First-principles data

In2Al3Sb5 (R3m, rhombohedral) by PBEsol → V/N 31.4 Å³/atom